Calculated properties

r²SCAN + SOC run on Tl₂PdSe₂ (space group Pbam) (remark: The undoped crystal's own electrons and holes change the coefficient by 10 μV/K or more up to 10²⁰ per cm³ at 300 K, up to 10²⁰ at 600 K and up to 10²¹ at 900 K, and the second set's often at heavier doping and lower temperature too. Those values, of which some even have their sign reversed, hang on the overlap, and on giving electrons and holes the same relaxation time. r2SCAN can close a real gap. HSE06 gives these bands a gap of 0.11 eV) finished: undoped conductivity σ along lattice vector c divided by scattering time τ at 300 K = 17 ×10¹⁸ per Ω m s, undoped conductivity σ along lattice vector c divided by scattering time τ at 600 K = 22 ×10¹⁸ per Ω m s, undoped conductivity σ along lattice vector c divided by scattering time τ at 900 K = 31 ×10¹⁸ per Ω m s
r²SCAN+rVV10 run on Bi₂MnS₄ (space group Fd-3m) finished: vib. free energy (50 K) = 29 meV per atom, vib. free energy (100 K) = 23 meV per atom, vib. free energy (200 K) = 1 meV per atom, vib. free energy (298 K) = -32 meV per atom, vib. free energy (600 K) = -177 meV per atom, vib. free energy (1000 K) = -429 meV per atom